First-principles data

Within r2SCAN, RuLa2CaSr [P4/mmm] is found to have a formation energy from the elements of -0.1 eV/atom.